{"compound": "bilayer of α-In2Se3-type In2Te3, top layer fourfold side down and bottom layer fourfold side up, sliding from AcBbA BcCaB to AcBbA CaAbC stacking", "system": "stacking sequence read from the bottom up, capital letters denote anions", "method": "optB86b-vdW", "remark": "not checked against measurements", "single-layer 2D elastic constant C11 [N/m]": 53.6, "single-layer 2D elastic constant C12 [N/m]": 22.2}